Computed values

Crystal & Symmetry & System & Functional & Electron affinity (EA) [eV] \\
\hline
AgLaOSe & P4/nmm & (100) face, 4.1 Å film & r2SCAN+D4 & 3.18 \\
Cd3Mg2S3Te2 & R3m & (11-20) face, 4.3 Å film & sX-LDA & 3.60 \\